First-principles data

Compound, Space group, System, Functional, 50% thermal conductivity accumulation frequency [1/cm], 90% thermal conductivity accumulation frequency [1/cm]
PbSnTe2, R3m, at 300 K, r2SCAN+rVV10, 28, 69
Ti2Ni2SnSb, I-42d, at 300 K, r2SCAN, 71, 131